Relaxed structures from a DFT study of these cases:
- an O vacancy with added S near the interface of amorphous Al2O3 on β-Ga2O3(-201)
- an O vacancy near the interface of amorphous Al2O3 on β-Ga2O3(-201)

They can include metastable forms and reference structures, such as a clean host or a free molecule. Learned potentials proposed many of the starting structures, and made any amorphous part.

A periodic cell (Al48Ga60O161S, charge +3, net moment 1 μB), relaxed in r2SCAN:
270
Lattice="10.5862 0 0 0.3246 10.5813 0 0 0 25.3893" pbc="T T T"
Al 0.445 9.934 0.039
Ga 5.944 8.691 0.136
Ga 3.665 6.655 0.234
Ga 7.805 0.151 0.442
Ga 9.863 2.251 0.355
Ga 1.677 4.224 0.469
O 3.369 4.854 0.804
O 5.443 6.94 0.776
O 7.601 9.06 1.013
O 0.972 2.652 1.074
O 0.389 5.508 1.066
O 4.748 9.959 1.106
O 9.573 0.466 1.167
O 3.868 1.917 1.247
O 6.186 4.026 1.165
O 8.377 6.132 1.155
O 6.64 1.443 1.259
O 2.592 7.703 1.272
O 10.477 8.489 1.292
O 1.831 10.43 1.308
O 8.778 3.394 1.374
Ga 6.458 5.875 2.019
Ga 4.329 3.76 2.086
Ga 2.065 1.602 2.241
Ga 1.027 7.19 2.248
Ga 8.687 8.019 2.186
Ga 3.195 9.281 2.175
Ga 5.049 0.799 2.437
Ga 7.255 2.901 2.492
Ga 9.368 4.949 2.479
Ga 10.834 10.116 2.634
O 2.744 3.223 3.146
O 4.921 5.323 3.112
O 7.106 7.366 3.139
O 3.301 0.386 3.299
O 5.492 2.531 3.334
O 9.884 6.718 3.251
O 7.653 4.642 3.351
O 2.062 6.033 3.415
O 4.276 8.19 3.407
O 1.479 8.832 3.4
O 9.246 9.449 3.438
O 0.617 1.079 3.483
O 6.452 10.254 3.492
O 8.322 1.766 3.585
O 10.509 3.924 3.551
Ga 3.767 6.504 3.958
Ga 5.974 8.539 4.01
Ga 1.643 4.363 4.066
Ga 7.785 0.104 4.151
Ga 10.001 2.265 4.152
Ga 9.749 6.883 5.126
Ga 3.186 0.523 5.159
Ga 5.372 2.65 5.195
Ga 7.555 4.77 5.205
Ga 1.375 8.956 5.244
O 4.889 0.96 5.712
O 7.069 3.084 5.746
O 9.259 5.209 5.72
O 0.843 7.281 5.735
O 3.058 9.435 5.751
O 4.211 3.847 5.921
O 1.479 4.49 5.927
O 6.398 5.97 5.923
O 3.653 6.612 5.858
O 8.601 8.064 5.928
O 5.853 8.718 5.889
O 7.683 0.267 5.989
O 2.049 1.72 5.95
O 9.864 2.393 5.995
O 10.787 10.174 5.964
Ga 4.84 5.389 6.917
Ga 1.891 6.237 6.947
Ga 7.044 7.499 6.932
Ga 4.09 8.358 6.934
Ga 0.499 1.135 6.972
Ga 8.103 2.028 7.004
Ga 2.668 3.255 6.952
Ga 10.285 4.144 6.977
Ga 9.229 9.595 6.965
Ga 6.248 10.487 6.965
O 9.318 0.778 7.997
O 6.546 1.444 8.004
O 0.915 2.899 7.987
O 8.729 3.571 8.009
O 3.096 5.021 7.967
O 0.346 5.659 8.004
O 5.271 7.129 7.953
O 2.524 7.778 7.962
O 7.458 9.235 7.972
O 4.712 9.892 7.984
O 1.525 0.079 8.229
O 3.701 2.196 8.196
O 5.873 4.332 8.193
O 8.072 6.443 8.197
O 10.264 8.543 8.21
Ga 5.387 2.65 8.748
Ga 7.565 4.772 8.747
Ga 3.231 0.51 8.751
Ga 9.773 6.863 8.755
Ga 1.379 8.966 8.763
Ga 9.215 0.892 9.841
Ga 0.804 3.028 9.834
Ga 2.969 5.149 9.819
Ga 5.157 7.269 9.803
Ga 7.353 9.368 9.82
O 2.486 3.48 10.423
O 4.652 5.606 10.412
O 6.843 7.7 10.408
O 9.029 9.81 10.432
O 0.293 1.375 10.457
O 3.113 0.644 10.626
O 8.069 2.092 10.643
O 5.274 2.765 10.616
O 10.225 4.211 10.631
O 7.471 4.893 10.627
O 1.83 6.333 10.65
O 9.675 7.004 10.627
O 4 8.442 10.607
O 1.256 9.099 10.635
O 6.189 10.565 10.599
Ga 1.36 0.277 11.629
Ga 6.48 1.514 11.589
Ga 3.526 2.403 11.648
Ga 8.661 3.657 11.584
Ga 5.681 4.538 11.608
Ga 0.273 5.752 11.623
Ga 7.884 6.647 11.629
Ga 2.46 7.866 11.639
Ga 4.643 9.976 11.596
Ga 10.095 8.739 11.65
O 6.858 3.278 12.633
O 10.707 10.304 12.643
O 4.723 1.159 12.703
O 1.976 1.809 12.671
O 4.163 3.933 12.691
O 9.135 5.481 12.684
O 6.342 6.04 12.687
O 8.543 8.152 12.677
O 2.89 9.607 12.67
O 0.709 7.552 12.773
O 5.677 8.914 12.831
O 7.504 0.469 12.861
O 1.275 4.68 12.872
O 3.462 6.831 12.938
O 9.635 2.673 12.983
Ga 9.209 0.901 13.359
Ga 0.834 3.006 13.444
Ga 2.968 5.134 13.436
Ga 5.171 7.253 13.423
Ga 7.371 9.347 13.383
Al 6.487 3.361 14.342
Al 9.204 5.86 14.42
Al 2.851 9.687 14.428
Al 4.661 1.149 14.487
Al 0.677 7.666 14.572
O 6.252 1.739 15.008
S 8.569 3.822 15.035
O 4.484 10.124 14.986
O 0.229 6.036 15.115
O 1.35 0.155 15.21
O 9.134 0.91 15.219
O 5.542 4.575 15.211
O 2.83 4.987 15.248
O 2.269 8.185 15.16
O 7.279 9.507 15.241
O 0.808 2.799 15.29
O 8.004 6.799 15.287
O 5.34 7.375 15.285
O 3.578 2.272 15.371
O 10.053 8.714 15.38
Al 6.445 6.096 15.893
Al 7.365 0.634 16.047
Al 1.982 1.628 15.998
Al 4.033 3.893 16.123
Al 5.613 9.02 16.155
Al 10.553 10.264 16.172
Al 9.848 2.538 16.416
Al 1.393 5.12 16.448
Al 8.503 8.297 16.431
Al 2.446 8.228 16.944
O 5.763 0.091 17.151
O 0.144 1.21 17.221
O 8.027 2.088 17.202
O 8.78 10.094 17.219
O 10.57 4.089 17.258
O 7.052 5.184 17.28
O 6.768 8.022 17.332
O 4.02 9.011 17.278
O 2.711 4.146 17.442
O 1.601 6.717 17.365
O 1.09 9.305 17.51
O 2.67 0.962 17.568
O 5.157 3.5 17.71
O 9.371 7.177 17.694
Al 4.178 0.093 17.947
Al 7.011 3.366 18.119
Al 1.183 0.289 18.286
Al 8.244 5.938 18.336
Al 0.41 7.419 18.635
Al 7.704 0.502 18.676
Al 3.853 4.101 18.753
Al 10.236 4.123 18.98
O 8.479 4.244 18.987
Al 6.614 8.244 19.107
O 6.641 1.889 19.243
O 10.701 5.786 19.578
O 4.364 0.429 19.693
O 4.174 5.563 19.671
O 7.492 6.785 19.696
O 2.053 7.892 19.683
O 4.911 8.33 19.723
O 7.544 9.624 19.682
O 9.101 0.725 19.865
O 0.456 2.878 19.919
O 10.248 8.641 19.927
O 1.031 0.124 19.972
O 3.478 2.929 20.023
Al 3.59 7.166 20.133
Al 5.193 2.064 20.324
Al 4.42 9.697 20.825
Al 1.947 3.093 20.861
Al 8.939 9.624 20.95
Al 10.55 1.317 20.983
O 5.804 3.713 20.981
Al 1.215 9.058 20.979
Al 0.32 5.829 21.332
Al 5.016 5.294 21.355
Al 7.966 6.477 21.383
O 1.662 4.683 21.694
O 9.231 5.244 21.833
O 4.063 6.862 21.816
O 2.899 9.444 21.786
O 8.621 8.04 21.92
O 10.538 10.249 21.919
O 5.348 1.475 22.007
O 1.557 1.809 21.966
O 0.846 7.383 22.003
O 6.391 6.246 22.061
O 5.552 9.305 22.097
O 9.454 2.207 22.211
O 7.775 0.021 22.293
Al 6.12 0.082 22.779
Al 5.591 3.135 22.796
O 4.279 4.407 22.775
Al 5.464 7.633 22.844
Al 8.865 3.744 22.905
Al 2.648 4.766 23.206
Al 9.217 0.655 23.258
O 7.179 3.71 23.502
Al 3.1 9.418 23.596
Al 1.731 1.718 23.713
Al 8.62 8.249 23.72
Al 0.965 7.377 23.763
O 6.91 7.936 23.993
O 3.05 0.537 24.116
O 2.047 3.407 24.157
O 2.185 6.155 24.204
O 9.855 7.009 24.232
O 4.264 8.165 24.198
O 0.211 1.026 24.344
O 1.506 8.966 24.252
O 5.272 2.41 24.428
O 9.754 4.129 24.393
O 9.388 9.713 24.384
O 6.188 10.485 24.52
O 8.243 1.655 24.66
Al 4.482 0.971 25.176
Al 6.817 2.886 25.176
Al 9.572 5.627 25.305

A periodic cell (Al48Ga60O161S, charge +4), relaxed in r2SCAN:
270
Lattice="10.5862 0 0 0.3246 10.5813 0 0 0 25.3893" pbc="T T T"
Al 0.458 9.921 0.038
Ga 5.955 8.674 0.142
Ga 3.671 6.654 0.217
Ga 9.876 2.245 0.348
Ga 7.822 0.138 0.439
Ga 1.686 4.226 0.454
O 3.377 4.853 0.815
O 5.448 6.931 0.786
O 7.6 9.061 1.036
O 0.98 2.657 1.081
O 6.199 4.015 1.148
O 0.394 5.504 1.072
O 4.757 9.955 1.1
O 9.585 0.461 1.177
O 3.875 1.911 1.238
O 8.382 6.125 1.157
O 6.65 1.434 1.261
O 2.603 7.695 1.279
O 10.484 8.486 1.302
O 1.841 10.426 1.311
O 8.802 3.384 1.395
Ga 6.472 5.867 2.012
Ga 4.336 3.757 2.083
Ga 2.072 1.602 2.237
Ga 1.031 7.185 2.247
Ga 8.696 8.016 2.189
Ga 3.2 9.28 2.177
Ga 5.061 0.8 2.431
Ga 7.263 2.897 2.486
Ga 9.381 4.949 2.479
Ga 10.838 10.117 2.636
O 4.93 5.318 3.114
O 7.11 7.365 3.144
O 2.752 3.219 3.152
O 3.309 0.389 3.295
O 5.495 2.537 3.326
O 7.653 4.646 3.341
O 9.886 6.719 3.253
O 2.065 6.034 3.42
O 4.279 8.194 3.408
O 1.484 8.833 3.402
O 9.253 9.449 3.449
O 0.624 1.081 3.489
O 6.454 10.26 3.498
O 8.323 1.772 3.594
O 10.512 3.93 3.564
Ga 3.772 6.505 3.952
Ga 5.977 8.546 4.007
Ga 1.648 4.363 4.067
Ga 7.789 0.107 4.151
Ga 10.004 2.268 4.154
Ga 9.74 6.896 5.123
Ga 3.181 0.538 5.152
Ga 5.364 2.667 5.186
Ga 7.545 4.785 5.191
Ga 1.369 8.967 5.243
O 4.88 0.98 5.716
O 7.059 3.103 5.747
O 9.246 5.225 5.724
O 0.831 7.295 5.74
O 3.049 9.454 5.754
O 4.196 3.863 5.907
O 1.467 4.502 5.928
O 6.389 5.987 5.912
O 3.642 6.627 5.852
O 8.593 8.085 5.918
O 5.844 8.737 5.884
O 7.678 0.287 5.989
O 2.041 1.732 5.95
O 9.857 2.407 5.998
O 10.782 10.189 5.965
Ga 2.659 3.271 6.948
Ga 4.823 5.409 6.899
Ga 1.879 6.25 6.943
Ga 7.031 7.524 6.917
Ga 4.082 8.374 6.928
Ga 0.492 1.15 6.973
Ga 8.097 2.044 6.999
Ga 10.276 4.157 6.973
Ga 9.22 9.613 6.96
Ga 6.242 10.508 6.96
O 5.261 7.147 7.942
O 9.311 0.798 8.001
O 6.544 1.463 8.013
O 0.903 2.913 7.99
O 8.717 3.589 8.018
O 3.081 5.036 7.959
O 0.335 5.668 8.013
O 2.517 7.79 7.963
O 7.451 9.259 7.963
O 4.708 9.907 7.986
O 1.514 0.098 8.241
O 3.686 2.213 8.196
O 5.845 4.351 8.173
O 8.06 6.476 8.178
O 10.254 8.565 8.208
Ga 3.225 0.523 8.747
Ga 5.373 2.669 8.735
Ga 7.535 4.808 8.692
Ga 9.761 6.885 8.741
Ga 1.371 8.979 8.758
Ga 9.218 0.903 9.84
Ga 0.803 3.036 9.832
Ga 2.946 5.176 9.806
Ga 5.133 7.303 9.788
Ga 7.336 9.402 9.807
O 2.476 3.507 10.423
O 4.624 5.64 10.397
O 6.821 7.736 10.389
O 9.013 9.831 10.431
O 0.281 1.399 10.478
O 5.852 0.014 10.597
O 3.103 0.671 10.627
O 5.27 2.79 10.607
O 7.428 4.941 10.576
O 9.658 7.018 10.616
O 3.979 8.473 10.6
O 1.236 9.116 10.635
O 8.105 2.099 10.711
O 10.227 4.188 10.693
O 1.811 6.353 10.658
Ga 8.585 3.746 11.504
Ga 1.361 0.286 11.613
Ga 6.463 1.535 11.588
Ga 3.522 2.427 11.636
Ga 5.642 4.577 11.592
Ga 0.26 5.78 11.625
Ga 7.854 6.697 11.61
Ga 2.448 7.89 11.641
Ga 10.079 8.751 11.638
Ga 4.633 9.996 11.598
O 6.844 3.315 12.605
O 9.102 5.501 12.649
O 10.694 10.351 12.623
O 4.707 1.186 12.704
O 1.942 1.838 12.654
O 4.143 3.961 12.681
O 6.323 6.068 12.655
O 8.528 8.18 12.668
O 2.867 9.629 12.668
O 0.68 7.574 12.782
O 5.67 8.93 12.82
O 7.485 0.487 12.867
O 1.268 4.71 12.89
O 3.454 6.865 12.939
O 9.489 2.854 13.298
Ga 9.178 0.835 13.415
Ga 2.973 5.176 13.449
Ga 5.167 7.273 13.428
Ga 7.351 9.357 13.402
Ga 0.936 3.048 13.521
Al 6.492 3.34 14.322
Al 9.209 5.835 14.393
Al 2.828 9.688 14.434
Al 4.65 1.14 14.499
Al 0.654 7.669 14.595
S 8.772 3.595 14.68
O 6.251 1.731 14.991
O 4.469 10.107 14.96
O 0.219 6.022 15.1
O 1.336 0.177 15.198
O 9.124 0.869 15.234
O 5.593 4.559 15.204
O 2.245 8.192 15.173
O 0.836 2.828 15.329
O 2.847 4.993 15.256
O 8.007 6.722 15.277
O 5.342 7.367 15.282
O 7.284 9.486 15.254
O 3.569 2.27 15.371
O 10.031 8.716 15.406
Al 6.444 6.095 15.915
Al 1.98 1.62 16.037
Al 7.334 0.647 16.107
Al 4.043 3.882 16.131
Al 5.593 9.018 16.158
Al 10.56 10.267 16.204
Al 8.487 8.296 16.45
Al 9.83 2.569 16.47
Al 1.39 5.123 16.47
Al 2.419 8.233 16.973
O 5.709 0.093 17.092
O 8.046 2.24 17.072
O 0.151 1.234 17.227
O 10.521 4.117 17.253
O 7.077 5.168 17.274
O 6.758 8.005 17.329
O 4.008 9 17.275
O 8.737 10.144 17.258
O 2.695 4.136 17.445
O 1.56 6.723 17.362
O 1.084 9.342 17.502
O 2.667 0.959 17.581
O 5.149 3.512 17.689
O 9.348 7.179 17.701
Al 4.163 0.077 17.95
Al 7.023 3.379 18.09
Al 1.173 0.305 18.327
Al 8.252 5.916 18.351
Al 0.379 7.412 18.678
Al 7.769 0.439 18.812
Al 3.848 4.086 18.754
Al 10.228 4.104 18.996
O 8.473 4.229 19.013
Al 6.612 8.207 19.118
O 6.657 1.863 19.172
O 10.7 5.756 19.579
O 4.396 0.402 19.69
O 4.189 5.54 19.674
O 7.481 6.747 19.708
O 2.079 7.869 19.657
O 4.914 8.303 19.725
O 7.539 9.567 19.723
O 9.134 0.649 19.909
O 0.467 2.846 19.895
O 10.278 8.587 19.938
O 1.147 0.121 20.002
O 3.497 2.899 20.015
Al 3.596 7.141 20.139
Al 5.219 2.024 20.292
Al 1.953 3.055 20.846
Al 4.425 9.673 20.823
Al 10.552 1.255 20.944
Al 1.234 9.051 20.936
Al 9.014 9.57 20.933
O 5.82 3.683 20.959
Al 5.037 5.274 21.349
Al 0.334 5.808 21.33
Al 7.984 6.456 21.393
O 1.677 4.653 21.68
O 9.247 5.215 21.843
O 4.083 6.828 21.822
O 2.92 9.397 21.79
O 8.633 8.006 21.94
O 10.583 10.209 21.942
O 5.398 1.446 21.987
O 1.557 1.8 21.974
O 0.885 7.343 22.005
O 6.41 6.213 22.085
O 5.559 9.279 22.1
O 9.48 2.179 22.225
O 8.136 10.546 22.314
Al 6.151 0.042 22.764
Al 5.608 3.1 22.773
O 4.296 4.364 22.758
Al 5.476 7.61 22.846
Al 8.883 3.718 22.903
Al 2.662 4.742 23.187
Al 9.25 0.622 23.25
O 7.188 3.668 23.491
Al 3.103 9.392 23.587
Al 1.74 1.7 23.709
Al 8.63 8.242 23.713
Al 0.977 7.356 23.756
O 6.914 7.938 24.008
O 3.055 0.512 24.113
O 2.062 3.391 24.16
O 2.197 6.124 24.209
O 9.867 7 24.239
O 4.27 8.14 24.205
O 1.518 8.939 24.269
O 0.227 1.009 24.358
O 5.273 2.379 24.419
O 9.751 4.107 24.411
O 9.399 9.699 24.407
O 6.205 10.483 24.515
O 8.257 1.647 24.671
Al 4.477 0.938 25.173
Al 6.824 2.858 25.169
Al 9.578 5.622 25.304

A periodic cell (Al48Ga60O161S, charge +4), relaxed in r2SCAN:
270
Lattice="10.5862 0 0 0.3246 10.5813 0 0 0 25.3893" pbc="T T T"
Al 0.469 9.952 0.045
Ga 5.975 8.694 0.14
Ga 3.696 6.651 0.24
Ga 7.831 0.158 0.432
Ga 9.893 2.254 0.374
Ga 1.7 4.236 0.468
O 3.389 4.855 0.827
O 5.461 6.946 0.78
O 7.618 9.081 1.031
O 0.997 2.672 1.096
O 0.414 5.521 1.073
O 4.772 9.963 1.097
O 9.596 0.479 1.187
O 3.894 1.922 1.242
O 6.215 4.026 1.154
O 8.399 6.143 1.159
O 6.657 1.443 1.254
O 2.615 7.696 1.274
O 10.494 8.496 1.303
O 1.855 10.434 1.313
O 8.818 3.396 1.394
Ga 6.468 5.88 2.01
Ga 4.351 3.756 2.087
Ga 2.088 1.596 2.234
Ga 1.045 7.182 2.23
Ga 8.699 8.019 2.179
Ga 3.219 9.275 2.153
Ga 5.075 0.791 2.412
Ga 7.279 2.897 2.47
Ga 9.39 4.945 2.469
Ga 10.851 10.104 2.634
O 4.953 5.302 3.128
O 2.775 3.2 3.174
O 7.131 7.35 3.151
O 3.324 0.373 3.287
O 5.517 2.518 3.325
O 7.677 4.629 3.348
O 9.905 6.704 3.253
O 2.07 6.029 3.429
O 4.284 8.189 3.415
O 1.498 8.816 3.395
O 0.641 1.063 3.497
O 9.269 9.434 3.455
O 6.455 10.255 3.507
O 8.326 1.769 3.6
O 10.517 3.928 3.576
Ga 3.787 6.489 3.923
Ga 1.66 4.351 4.05
Ga 5.992 8.528 3.98
Ga 7.802 0.094 4.126
Ga 10.017 2.254 4.131
Ga 3.194 0.49 5.129
Ga 9.762 6.846 5.11
Ga 5.386 2.619 5.168
Ga 7.572 4.738 5.181
Ga 1.392 8.91 5.222
O 4.881 0.944 5.727
O 7.067 3.07 5.772
O 9.261 5.188 5.757
O 0.84 7.254 5.766
O 3.057 9.416 5.768
O 4.227 3.8 5.937
O 1.484 4.458 5.932
O 6.426 5.923 5.948
O 3.662 6.583 5.85
O 8.617 8.02 5.929
O 5.863 8.687 5.879
O 7.694 0.23 5.976
O 2.058 1.67 5.96
O 9.88 2.355 5.993
O 10.805 10.11 5.974
Ga 0.508 1.08 6.941
Ga 2.671 3.211 6.923
Ga 4.846 5.357 6.881
Ga 1.897 6.2 6.934
Ga 7.058 7.469 6.904
Ga 4.1 8.317 6.902
Ga 9.242 9.538 6.937
Ga 6.256 10.443 6.925
Ga 8.116 1.978 6.972
Ga 10.303 4.102 6.965
O 5.277 7.092 7.941
O 9.331 0.71 7.965
O 6.553 1.396 7.986
O 0.926 2.859 8
O 8.752 3.518 8.019
O 3.102 4.982 7.955
O 0.366 5.603 8.049
O 2.544 7.726 7.981
O 7.465 9.197 7.957
O 4.728 9.842 7.984
O 1.504 0.034 8.25
O 3.665 2.166 8.213
O 5.85 4.315 8.22
O 8.072 6.436 8.222
O 10.244 8.488 8.264
Ga 3.226 0.454 8.706
Ga 5.376 2.6 8.665
Ga 7.57 4.743 8.654
Ga 1.377 8.907 8.747
Ga 9.778 6.797 8.783
Ga 9.246 0.775 9.784
Ga 0.834 2.983 9.829
Ga 2.964 5.126 9.774
Ga 5.135 7.254 9.763
Ga 7.342 9.322 9.785
O 4.621 5.599 10.433
O 6.813 7.67 10.416
O 0.275 1.341 10.466
O 8.059 1.98 10.508
O 2.491 3.492 10.499
O 9.014 9.731 10.453
O 3.089 0.599 10.599
O 5.228 2.725 10.555
O 7.517 4.862 10.57
O 3.999 8.415 10.61
O 1.22 9.039 10.643
O 6.171 10.516 10.563
O 10.286 4.18 10.703
O 1.86 6.323 10.65
O 9.639 6.86 10.729
Ga 8.671 3.498 11.415
Ga 5.746 4.471 11.402
Ga 6.489 1.444 11.507
Ga 1.332 0.232 11.607
Ga 3.533 2.304 11.59
Ga 0.38 5.726 11.643
Ga 7.832 6.623 11.621
Ga 2.475 7.857 11.632
Ga 4.637 9.95 11.579
Ga 10.066 8.676 11.67
O 6.893 3.169 12.428
O 2.844 9.574 12.639
O 4.68 1.109 12.665
O 1.969 1.793 12.652
O 6.328 5.952 12.666
O 8.508 8.069 12.724
O 10.688 10.234 12.687
O 7.499 0.427 12.817
O 0.649 7.477 12.801
O 5.688 8.895 12.815
O 9.625 2.625 12.89
O 4.399 3.849 12.859
O 1.351 4.689 12.927
O 8.96 5.185 12.895
O 3.482 6.815 12.953
Ga 9.187 0.893 13.319
Ga 0.796 2.998 13.378
Ga 3.08 5.09 13.424
Ga 5.203 7.239 13.387
Ga 7.371 9.334 13.392
Al 6.091 3.462 13.954
S 8.475 4.538 14.243
Al 2.753 9.74 14.381
Al 4.583 1.149 14.473
Al 0.511 7.734 14.57
O 6.161 1.88 14.814
O 4.407 10.1 14.885
O 1.282 0.277 15.142
O 9.102 1.048 15.186
O 0.698 2.928 15.238
O 5.517 4.514 15.235
O 8.085 5.869 15.206
O 2.114 8.293 15.172
O 3.48 2.308 15.336
O 3.019 5.102 15.255
O 0.399 6.129 15.339
O 5.522 7.395 15.26
O 7.271 9.554 15.256
O 9.921 8.811 15.495
Al 6.311 5.943 15.872
Al 1.857 1.744 16.005
Al 7.206 0.941 16.056
Al 5.555 9.142 16.14
Al 10.6 10.432 16.119
Al 9.709 2.639 16.233
Al 4.035 3.839 16.159
Al 9.576 5.784 16.262
Al 1.739 5.444 16.434
Al 8.367 8.761 16.618
O 7.928 2.605 16.771
O 5.563 0.326 16.898
Al 2.363 8.482 16.957
O 10.186 4.334 17.133
O 0.089 1.434 17.162
O 3.981 9.145 17.241
O 8.612 10.453 17.281
O 6.738 5.362 17.446
O 9.063 7.016 17.42
O 6.754 8.32 17.424
O 2.636 4.26 17.456
O 1.649 6.92 17.477
O 1.049 9.573 17.459
O 2.571 1.115 17.558
O 5.044 3.508 17.683
Al 4.093 0.259 17.9
Al 6.916 3.467 18.044
Al 1.054 0.518 18.365
Al 7.953 6.022 18.486
Al 3.811 4.18 18.782
Al 7.816 0.582 18.944
Al 10.121 4.196 18.982
O 8.358 4.358 18.993
Al 0.649 7.459 18.957
O 6.677 1.963 19.073
Al 6.57 8.419 19.216
O 4.423 0.508 19.634
O 10.722 5.81 19.568
O 4.2 5.636 19.666
O 4.882 8.449 19.734
O 0.461 2.959 19.806
O 7.454 6.971 19.805
O 2.165 7.979 19.754
O 7.578 9.707 19.78
O 9.233 0.744 19.877
O 10.326 8.624 19.905
O 1.223 0.216 20.01
O 3.468 2.976 19.999
Al 3.669 7.235 20.202
Al 5.243 2.116 20.263
Al 1.927 3.129 20.83
Al 4.415 9.831 20.849
O 5.827 3.749 20.913
Al 10.554 1.319 20.972
Al 1.263 9.188 20.977
Al 9.091 9.629 20.953
Al 5.055 5.318 21.375
Al 0.323 5.848 21.376
Al 7.999 6.557 21.48
O 1.672 4.708 21.68
O 9.237 5.261 21.81
O 2.943 9.495 21.827
O 5.419 1.488 21.938
O 4.121 6.88 21.85
O 10.62 10.265 21.942
O 1.551 1.883 21.96
O 0.906 7.375 22.017
O 8.691 8.079 21.973
O 6.423 6.254 22.108
O 5.594 9.341 22.064
O 9.502 2.241 22.232
O 7.848 0.037 22.306
O 4.291 4.39 22.734
Al 6.19 0.095 22.762
Al 5.614 3.134 22.769
Al 8.89 3.754 22.913
Al 5.504 7.682 22.867
Al 2.668 4.777 23.196
Al 9.253 0.7 23.27
O 7.192 3.717 23.471
Al 3.125 9.449 23.627
Al 1.744 1.752 23.7
Al 8.652 8.298 23.746
Al 1.008 7.394 23.769
O 6.94 7.977 24.003
O 3.067 0.577 24.113
O 2.063 3.434 24.161
O 2.237 6.168 24.21
O 9.893 7.047 24.248
O 4.301 8.206 24.205
O 1.535 8.984 24.272
O 0.241 1.052 24.362
O 5.287 2.425 24.398
O 9.765 4.177 24.391
O 9.422 9.756 24.41
O 6.218 10.514 24.503
O 8.272 1.69 24.674
Al 4.509 0.99 25.157
Al 6.832 2.899 25.15
Al 9.597 5.663 25.305
